| Formula | Case | Method | Remark | O–Ti bond length, the shortest bond of the O atom [angstrom] | QTAIM atomic charge of O [e] |
|---|---|---|---|---|---|
| O_i defect in a TiN(001)/a-SiO$_2$/TiN(001) capacitor stack with an added O areal density of 1.7 nm⁻² | 2.2 Å into the electrode, measured from interface 1, 8.6×10¹³/cm² | r2SCAN meta-GGA | one site in one model; the defect moves or rebonds away from this site | 2.16 | -1.43 |
| O_i in a supercell of m-HfO$_2$(010) between TiN(001) electrode slabs with an added 7.5 O per nm² | 2.4 Å into the electrode, measured from interface 1, 9.4×10¹³/cm² | r2SCAN meta-GGA | one site in one model; the defect moves or rebonds away from this site | 2.09 | -1.41 |